Simulation summary

formula & space group & theory & mean distance from Ba to its 14 nearest neighbours [Å] & mean distance from Eu to its 14 nearest neighbours [Å] \\
\hline
monoclinic BaEu$_2$Cu$_6$Al$_3$ & C2/m & PBEsol & 3.376 & 3.356 \\